| formula | system | theory | mean Bader charge of Zr [e] | mean Bader charge of O [e] |
|---|---|---|---|---|
| ZrO$_{2}$ in the antipolar orthorhombic phase, space group Pbca (No. 61) | coherent with the (001) plane of the polar phase at +2% biaxial strain, in its own most stable orientation | r2SCAN+rVV10 | 2.69 | -1.34 |